Computed values

P42/nmc-phase ZrO2 whose cation sites are 12.5% Sc and whose O sites are 3.12% vacant, the vacancies compensating the dopant, clamped to the polar phase's (111) plane at +2% biaxial strain, in its own lowest orientation, one quasi-random Zr28Sc4O62 cell / DFT-PBEsol (remark: not checked against measurements; the tetragonal cell is distorted, and is tetragonal only on average) / average high-frequency dielectric constant ε∞ 5.39
polar orthorhombic (Pca21) Hf0.5Zr0.5O2 with Ba on 3.12% of the cation sites and Ta on 6.25% of the cation sites, stress-free, one quasi-random Zr15Hf14Ta2BaO64 cell / DFT-PBEsol (remark: not checked against measurements) / average high-frequency dielectric constant ε∞ 5.39
tetragonal P42/nmc phase of ZrO2 with 6.25% of its cations replaced by Al, one adjacent cation plane after another along the c axis of the polar phase, and 1.56% of its O atoms removed for charge neutrality, stress-free, Zr30Al2O63 cell / DFT-PBEsol (remark: not checked against measurements) / average high-frequency dielectric constant ε∞ 5.44
tetragonal (P42/nmc) HfO2 with La on 12.5% of the cation sites, Si on 6.25% of the cation sites and compensating vacancies on 3.12% of the O sites, stress-free, one quasi-random Hf26La4Si2O62 cell / DFT-PBEsol (remark: not checked against measurements; the tetragonal cell is distorted, and is tetragonal only on average) / average high-frequency dielectric constant ε∞ 4.93
tetragonal (P42/nmc) ZrO2 with Y on 12.5% of the cation sites and compensating vacancies on 3.12% of the O sites, clamped to the polar phase's (001) plane at -2% biaxial strain, in its own lowest orientation, one quasi-random Zr28Y4O62 cell / DFT (LDA) (remark: not checked against measurements) / average high-frequency dielectric constant ε∞ 5.41
tetragonal HfO2 in P42/nmc with Ca at 3.12% of the cation sites, compensating O vacancies at 1.56% and non-compensating O vacancies at 1.56% of the O sites, stress-free, one quasi-random Hf31CaO62 cell / r²SCAN+rVV10 (remark: not checked against measurements; the tetragonal cell is distorted, and is tetragonal only on average) / average high-frequency dielectric constant ε∞ 4.82
ZrO2 in the polar orthorhombic (Pca2₁) phase with anion-site C (3.12%) and compensating vacancies on 3.12% of the O sites, stress-free, Zr32C2O60 cell / DFT (LDA) (remark: not checked against measurements) / average high-frequency dielectric constant ε∞ 5.82
Mg- and W-codoped o-ZrO2 (Pca2₁), Mg at 6.25% and W at 6.25% of the cation sublattice, stress-free, one quasi-random Zr28Mg2W2O64 cell / DFT-PBEsol (remark: not checked against measurements) / average high-frequency dielectric constant ε∞ 5.56
ZrO2 with the monoclinic P21/c structure and dual cation substitution by Si (3.12%) and Sn (3.12%), stress-free, one quasi-random Zr30SiSnO64 cell / DFT-r2SCAN (remark: not checked against measurements) / average high-frequency dielectric constant ε∞ 4.77
Y+P co-substituted HfO2 with the tetragonal P42/nmc structure (cation-site fractions: 3.12% Y, 3.12% P), stress-free, one quasi-random Hf30YPO64 cell / DFT-PBEsol (remark: not checked against measurements; the tetragonal cell is distorted, and is tetragonal only on average; the cell is held, and may deform if free) / average high-frequency dielectric constant ε∞ 5.06
P21/c monoclinic Hf0.5Zr0.5O2 with cation-site Sc (6.25%) and anion-site Cl (3.12%), stress-free, one quasi-random Hf15Zr15Sc2O62Cl2 cell / DFT-r2SCAN (remark: not checked against measurements) / average high-frequency dielectric constant ε∞ 4.77
monoclinic (P21/c) Hf0.5Zr0.5O2 with Sc on 12.5% of the cation sites and W on 6.25% of the cation sites, stress-free, one quasi-random Hf13Zr13Sc4W2O64 cell / DFT-r2SCAN (remark: not checked against measurements) / average high-frequency dielectric constant ε∞ 4.82
Hf0.5Zr0.5O2 with the monoclinic P21/c structure and dual cation substitution by Mg (6.25%) and Nb (12.5%), stress-free, one quasi-random Hf13Zr13Nb4Mg2O64 cell / DFT (LDA) (remark: not checked against measurements) / average high-frequency dielectric constant ε∞ 5.28
ZrO2 with the monoclinic P21/c structure, Ho acceptors on 6.25% of the cation sublattice, O-site vacancies (1.56%) providing charge compensation, stress-free, one quasi-random Zr30Ho2O63 cell / DFT-HSE06 (remark: not checked against measurements) / average high-frequency dielectric constant ε∞ 4.43
ZrO2 with the monoclinic P21/c structure and dual cation substitution by Sc (12.5%) and W (6.25%), stress-free, one quasi-random Zr26Sc4W2O64 cell / DFT-PBEsol (remark: not checked against measurements) / average high-frequency dielectric constant ε∞ 5.43
polar orthorhombic (Pca2_1) HfO2, Y on 6.25% of cation sites, Ce on 3.12% of cation sites, compensating O vacancies on 1.56% of O sites, stress-free, one quasi-random Hf29Y2CeO63 cell / DFT-PBEsol (remark: not checked against measurements) / average high-frequency dielectric constant ε∞ 5.17
Sc+V co-substituted Hf0.5Zr0.5O2 with the tetragonal P42/nmc structure (cation-site fractions: 9.38% Sc, 9.38% V), stress-free, one quasi-random Hf13Zr13Sc3V3O64 cell / DFT-PBEsol (remark: not checked against measurements; the tetragonal cell is distorted, and is tetragonal only on average) / average high-frequency dielectric constant ε∞ 5.56